Crystal  Symmetry  Case  Theory  Remark  Result
molybdenum tetraphosphide  C2/c, monoclinic  valence-band holes  HSE06 + spin-orbit coupling  -  thermopower S with 1e+18 carriers/cm³ at 300 K -10 μV K⁻¹; thermopower S with 1e+19 carriers/cm³ at 300 K 111 μV K⁻¹; thermopower S with 1e+20 carriers/cm³ at 300 K 84 μV K⁻¹; thermopower S with 1e+21 carriers/cm³ at 300 K 22 μV K⁻¹
RuBi4I2  I4/m, tetragonal  valence-band holes  r2SCAN + spin-orbit coupling  The undoped crystal's own electrons and holes change the coefficient by 10 μV/K or more up to 10¹⁹ per cm³ at 600 K and up to 10²⁰ at 900 K, and the second set's often at heavier doping and lower temperature too. Those values, of which some even have their sign reversed, hang on the gap, and on giving electrons and holes the same relaxation time. r2SCAN usually makes a gap too narrow. HSE06 gives these bands a gap of 0.83 eV  thermopower S with 1e+18 carriers/cm³ at 300 K 698 μV K⁻¹; thermopower S with 1e+19 carriers/cm³ at 300 K 499 μV K⁻¹; thermopower S with 1e+20 carriers/cm³ at 300 K 301 μV K⁻¹; thermopower S with 1e+21 carriers/cm³ at 300 K 102 μV K⁻¹
Rb4H4Te2O10·10H2O  P-1, triclinic  valence-band holes  HSE06 + spin-orbit coupling  The holes are so heavy that they may hop rather than move in bands, which the calculation assumes  thermopower S with 1e+18 carriers/cm³ at 300 K 751 μV K⁻¹; thermopower S with 1e+19 carriers/cm³ at 300 K 552 μV K⁻¹; thermopower S with 1e+20 carriers/cm³ at 300 K 354 μV K⁻¹; thermopower S with 1e+21 carriers/cm³ at 300 K 155 μV K⁻¹
calcium hydride bromide  P4/nmm, tetragonal  valence-band holes  HSE06 + spin-orbit coupling  -  thermopower S with 1e+18 carriers/cm³ at 300 K 538 μV K⁻¹; thermopower S with 1e+19 carriers/cm³ at 300 K 342 μV K⁻¹; thermopower S with 1e+20 carriers/cm³ at 300 K 166 μV K⁻¹; thermopower S with 1e+21 carriers/cm³ at 300 K 89 μV K⁻¹
BiZnInS4  Imma, orthorhombic  valence-band holes  HSE06 + spin-orbit coupling  -  thermopower S with 1e+18 carriers/cm³ at 300 K 646 μV K⁻¹; thermopower S with 1e+19 carriers/cm³ at 300 K 448 μV K⁻¹; thermopower S with 1e+20 carriers/cm³ at 300 K 258 μV K⁻¹; thermopower S with 1e+21 carriers/cm³ at 300 K 84 μV K⁻¹
AgP3Se6  C2  holes  HSE06 + spin-orbit coupling  -  thermopower S with 1e+18 carriers/cm³ at 300 K 442 μV K⁻¹; thermopower S with 1e+19 carriers/cm³ at 300 K 249 μV K⁻¹; thermopower S with 1e+20 carriers/cm³ at 300 K 96 μV K⁻¹; thermopower S with 1e+21 carriers/cm³ at 300 K 31 μV K⁻¹
CaIn2As2  R-3m, rhombohedral  valence-band holes  r2SCAN + spin-orbit coupling  The undoped crystal's own electrons and holes change the coefficient by 10 μV/K or more up to 10¹⁸ per cm³ at 600 K and up to 10¹⁹ at 900 K, and the second set's often at heavier doping and lower temperature too. Those values hang on the gap, and on giving electrons and holes the same relaxation time. r2SCAN usually makes a gap too narrow. HSE06 gives these bands a gap of 0.45 eV  thermopower S with 1e+18 carriers/cm³ at 300 K 309 μV K⁻¹; thermopower S with 1e+19 carriers/cm³ at 300 K 136 μV K⁻¹; thermopower S with 1e+20 carriers/cm³ at 300 K 40 μV K⁻¹
Zr3O3N2  Cm  electrons  HSE06 + spin-orbit coupling  -  thermopower S with 1e+18 carriers/cm³ at 300 K -564 μV K⁻¹; thermopower S with 1e+19 carriers/cm³ at 300 K -366 μV K⁻¹; thermopower S with 1e+20 carriers/cm³ at 300 K -180 μV K⁻¹; thermopower S with 1e+21 carriers/cm³ at 300 K -40 μV K⁻¹
magnesium sulfide  P63mc, hexagonal  CB electrons  r2SCAN + spin-orbit coupling  -  thermopower S with 1e+18 carriers/cm³ at 300 K -327 μV K⁻¹; thermopower S with 1e+19 carriers/cm³ at 300 K -146 μV K⁻¹; thermopower S with 1e+20 carriers/cm³ at 300 K -42 μV K⁻¹
Ba7In2Se6F8  C2/m, monoclinic  valence-band holes  r2SCAN + spin-orbit coupling  -  thermopower S with 1e+18 carriers/cm³ at 300 K 548 μV K⁻¹; thermopower S with 1e+19 carriers/cm³ at 300 K 350 μV K⁻¹; thermopower S with 1e+20 carriers/cm³ at 300 K 156 μV K⁻¹; thermopower S with 1e+21 carriers/cm³ at 300 K 45 μV K⁻¹
lead sesquioxide  Cmcm, orthorhombic  CB electrons  HSE06 + spin-orbit coupling  -  thermopower S with 1e+18 carriers/cm³ at 300 K -394 μV K⁻¹; thermopower S with 1e+19 carriers/cm³ at 300 K -204 μV K⁻¹; thermopower S with 1e+20 carriers/cm³ at 300 K -65 μV K⁻¹
TlSn2Br5  I4/mcm  electrons  r2SCAN + spin-orbit coupling  -  thermopower S with 1e+18 carriers/cm³ at 300 K -495 μV K⁻¹; thermopower S with 1e+19 carriers/cm³ at 300 K -297 μV K⁻¹; thermopower S with 1e+20 carriers/cm³ at 300 K -108 μV K⁻¹; thermopower S with 1e+21 carriers/cm³ at 300 K -42 μV K⁻¹
K3(B12H12)I  R-3m, rhombohedral  valence-band holes  r2SCAN + spin-orbit coupling  -  thermopower S with 1e+18 carriers/cm³ at 300 K 703 μV K⁻¹; thermopower S with 1e+19 carriers/cm³ at 300 K 505 μV K⁻¹; thermopower S with 1e+20 carriers/cm³ at 300 K 307 μV K⁻¹; thermopower S with 1e+21 carriers/cm³ at 300 K 109 μV K⁻¹
MgGa2SiN4  I-42m  holes  HSE06 + spin-orbit coupling  -  thermopower S with 1e+18 carriers/cm³ at 300 K 576 μV K⁻¹; thermopower S with 1e+19 carriers/cm³ at 300 K 380 μV K⁻¹; thermopower S with 1e+20 carriers/cm³ at 300 K 204 μV K⁻¹; thermopower S with 1e+21 carriers/cm³ at 300 K 133 μV K⁻¹
Cu2Ga2TeS3  C2  electrons  HSE06 + spin-orbit coupling  -  thermopower S with 1e+18 carriers/cm³ at 300 K -274 μV K⁻¹; thermopower S with 1e+19 carriers/cm³ at 300 K -108 μV K⁻¹; thermopower S with 1e+20 carriers/cm³ at 300 K -30 μV K⁻¹